Computed values

HgCrCl3 (R-3) by HSE06 hybrid DFT => sizes of the largest moments within atomic spheres (Cr) 2.78 μB
Pd2ZnSi (Cmcm) by r2SCAN meta-GGA => elastic constant (C11) 158 GPa, elastic constant (C12) 113 GPa, elastic constant (C13) 126 GPa, elastic constant (C22) 220 GPa, elastic constant (C23) 127 GPa, elastic constant (C33) 297 GPa
BaGdO3 (R-3c) by r2SCAN meta-GGA => electrons per atom (filled shells, Ba 5p) 5.9, band centre from the Fermi level (filled shells, Ba 5p) -10.74 eV, electrons per atom (filled shells, Gd 5d) 1.4, band centre from the Fermi level (filled shells, Gd 5d) -2.25 eV, electrons per atom (filled shells, Gd 4f) 7.0, band centre from the Fermi level (filled shells, Gd 4f) -2.46 eV
SrMg2MoN4 (Pmn21) by r2SCAN meta-GGA => energy above hull 25 meV/atom, cohesive energy 4.77 eV/atom, density 4.09 g/cm³
Rb3MnSc3Te8 (R-3m) by r2SCAN+rVV10 => quadrupole coupling size (Mn) 3.62 MHz, highest NQR line (Mn) 1.09 MHz, field gradient Vzz (Sc) 0.57 ×10²¹ V/m², field gradient's asymmetry (Sc) 0.54, quadrupole coupling size (Sc) 3.03 MHz, highest NQR line (Sc) 0.630 MHz
Cs2KCl3 (P-3m1) by r2SCAN+rVV10 shifted to the HSE06 gap => onset of direct absorption at 1 per μm 6.33 eV, calculated onset above band gap 0.04 eV, onset of direct absorption at 10 per μm 6.80 eV, direct absorption at 589 nm 0.00 per μm, efficiency of an ideal solar cell 0.5 μm thick by direct absorption 0.0 %
H2BOF3 (P21/c) by r2SCAN+rVV10 => field gradient Vzz (B) 0.47 ×10²¹ V/m², field gradient's asymmetry (B) 0.64, quadrupole coupling size (B) 0.462 MHz, highest NQR line (B) 0.246 MHz, field gradient Vzz (O) -14.6 ×10²¹ V/m², field gradient's asymmetry (O) 0.30
Mg2VWO6 (P21/c) by r2SCAN+U => sizes of spin moments (with spin-orbit coupling, V) 1.53 μB, sizes of spin moments (with spin-orbit coupling, W) 0.42 μB
Pd3Cu3Ag (P6_3/m) by r2SCAN meta-GGA => resistivity times mean free path along worst axis 14.0 ×10⁻¹⁶ Ω m²
Ti6In2C (Fm-3m) by r2SCAN meta-GGA => reflectance (450 nm) 52 %, reflectance (550 nm) 50 %, reflectance (633 nm) 54 %, reflectance (650 nm) 53 %
Sr2VO(PO4)2 (Cc) by r2SCAN+U => bulk modulus 106 GPa
Zn3Al5 (P4/mmm) by r2SCAN meta-GGA => mean Bader basin volume (Zn) 15.4 Å³, mean Bader basin volume (Al) 15.4 Å³
NaOsO4 (I41/a) by r2SCAN meta-GGA => electrons per atom (filled shells, Os 5d) 4.8, band centre from the valence band top (filled shells, Os 5d) -7.27 eV, electrons per atom (filled shells, O 2p) 4.7, band centre from the valence band top (filled shells, O 2p) -4.80 eV
Ca2Pd3Ag (P63/mmc) by r2SCAN meta-GGA => mean interband ε2 from 800 to 2500 nm 35
Ca2Ni3Ga5 (Ibam) by r2SCAN meta-GGA => states at the Fermi level 0.43 per eV per atom
Na2CdZn2O4 (C2/m) by r2SCAN meta-GGA => field gradient Vzz (Na) 1.54 ×10²¹ V/m², field gradient's asymmetry (Na) 0.02, quadrupole coupling size (Na) 3.86 MHz, highest NQR line (Na) 1.93 MHz, field gradient Vzz (Cd) 12.1 ×10²¹ V/m², field gradient's asymmetry (Cd) 0.02
ditantalum pentoxide (C2/m) by r2SCAN meta-GGA => cohesive energy with spin-orbit coupling 7.11 eV/atom; vs observed: Ta2O5 (phase not stated): cohesive energy = 7.16 eV per atom (atomization enthalpy at 298 K, from measured heats, thermochemical cycle)
Ni2IrPdSi2 (P4mm) by r2SCAN meta-GGA => resistivity times mean free path along worst axis 19.1 ×10⁻¹⁶ Ω m²
HfCoAs (Pnma) by r2SCAN meta-GGA => states at the Fermi level 0.10 per eV per atom
CaIrTeO6 (P-31c) by HSE06 hybrid DFT => calculated band gap 1.67 eV
Mg3TiPd12 (P4/mmm) by r2SCAN meta-GGA => states at the Fermi level per eV per atom of its element (Ti 3d) 0.95, states at the Fermi level per eV per atom of its element (Pd 4d) 0.87
RbPaV2O8 (P-3m1) by r2SCAN + SOC => valence spin splitting 0.00 meV, valence spin splitting coefficient α 0.00 eV Å, conduction spin splitting 0.00 meV, conduction spin splitting coefficient α 0.00 eV Å
NiCr2Se4 (C2/m) by r2SCAN meta-GGA => elastic constant (C11) 116 GPa, elastic constant (C12) 32.6 GPa, elastic constant (C13) 37.9 GPa, elastic constant (C22) 143 GPa, elastic constant (C23) 50.6 GPa, elastic constant (C33) 129 GPa
Pd2NiSn (P4/mmm) by r2SCAN meta-GGA => calculated band gap 0.00 eV